Computed values

Cs5Ba4Ta4O16 (Cmmm, #65) by r²SCAN+rVV10 => magnetic moment 0.00 Bohr magnetons per atom
brannerite-type magnesium metavanadate by G₀W₀@r²SCAN => computed smallest vertical QP gap minus fundamental QP gap (G₀W₀ without e–h interaction) 0.02 eV
V2C (P-3m1) by r²SCAN => ΔE_f -0.56 eV per atom; vs experiment: V2C (phase not stated): formation enthalpy -147.5 kJ/mol (298 K)
Hf3GeO8 (I-42m, #121) by r²SCAN => bulk modulus B 229 GPa
Cs5As3O10 (P212121) by HSE => computed band gap E_g 5.33 eV
Zr13Nb3N16 (P-6m2), neutral N vacancy, N-rich by r²SCAN => formation enthalpy 2.06 eV
Ba4V2O8Te (Cc, #9) by r²SCAN => magnetic moment 0.00 Bohr magnetons per atom
Cu2TeBr (R3m, #160) by rev-vdW-DF2 => crystal density 5.74 g/cm^3, energy relative to the most stable decomposition products 49 meV atom⁻¹, N(E_F) 0.49 per eV per atom
KRh2As2 (I4/mmm) by r²SCAN => volume per atom 21.4 A^3/atom
BaCaSn (Pnma, #62) by r²SCAN => ΔE_f -0.83 eV per atom
PbMgI4 (P2/m) by r²SCAN+rVV10 => magnetic moment 0.00 Bohr magnetons per atom
Cu3Ti4Te8 (P-3m1, #164) by r²SCAN => ΔE_f -0.54 eV per atom